Computed values

A (20-1)-oriented surface of Ag8Cd3Ge4WTe12Se4 (Cm) was studied in r²SCAN+rVV10 (remark: perhaps lowered by a distortion), where its surface energy equals 0.34 J/m².
A neutral copper monovacancy (VCu) in barium copper telluride BaCu2Te2 (Pnma) (Cu-rich) was studied in r²SCAN+rVV10, where its E_f equals -0.33 eV.
Within HSE06 hybrid DFT, Ca2Bi2O5 (P-1) is found to have a calculated direct band gap of 3.94 eV, a calculated Eg (with SOC) of 3.83 eV, a volumetric mass density of 6.32 g cm⁻³ and an energy above the convex hull of competing phases of 7 meV atom⁻¹. Measurements on it find a density of 6.468 g/cm³ (from XRD lattice parameters).
A (001)-oriented surface of barium niobium oxide BaNb7O9 (P4/mmm) was studied in r2SCAN meta-GGA, where its surface energy equals 1.10 J/m².
BaCaSn intermetallic (Pnma) was studied in HSE06 hybrid DFT, where its calculated direct band gap equals 0.67 eV and its calculated Eg (with SOC) equals 0.56 eV.
Within r²SCAN+rVV10, a neutral Bi vacancy in BiScTe3 (R3m) is found to have a change in net spin moment caused by a single vacancy of 0.00 μB.
A (01-15)-oriented surface of calcium palladium germanide Ca2Pd3Ge (R-3m) was studied in r2SCAN meta-GGA, where its vacuum work function equals 3.30 eV.
The (100) surface of Fe5GeB2 (I4/mcm) (slab: large) was studied in r2SCAN meta-GGA, where its r²SCAN ΔE_ads(F) equals -1.664 eV.
Within r²SCAN0, Sc8VSi7O28 (Cm) is found to have a formation energy from the elements of -3.50 eV atom⁻¹.
the holmium tin selenide Ho3SnSe2 (Immm) was studied in r²SCAN+rVV10 (remark: 4f moments left out), where its magnetization M equals 0.00 Bohr magnetons per atom.
Within r2SCAN meta-GGA, Mn3Pd5Sn2 intermetallic (R-3m) is found to have a volumetric mass density of 9.66 g cm⁻³, an energy above the convex hull of competing phases of 17 meV atom⁻¹, an E_coh of 4.19 eV atom⁻¹ and a N(EF) of 0.41 per eV per atom.
Within r2SCAN meta-GGA, the yttrium ruthenium rhodium germanide YRuRh3Ge6 (Cmm2) (non-spin-polarized) is found to have a volumetric mass density of 8.11 g cm⁻³, an E_coh of 5.14 eV atom⁻¹ and a N(EF) of 0.165 per eV per atom.